Computed values

Cd₅S₃Se₂ in C2, silver at the cadmium position (site 1 of 3), 1 out of 15 | DFT-PBEsol | substitutional energy: 1.89 eV
In₅Ga₂P₇ in P1, lead at the indium position (site 3 of 5), 1 out of 10 | PET-MAD-S 1.6 (machine-learned potential) | substitutional energy: 1.44 eV
SnS2 in I-42d, Al substituting for Sn, 1 in 10 | PET-OMat-S (machine-learned potential) (remark: doubtful: it relaxed to a cell whose proportions differ from the given one's by over 8%) | substitutional energy: -0.98 eV
Co₂AlSi₂ in P-3m1, molybdenum at the aluminum position, 1 out of 6 | DFT-r2SCAN | substitutional energy: 2.19 eV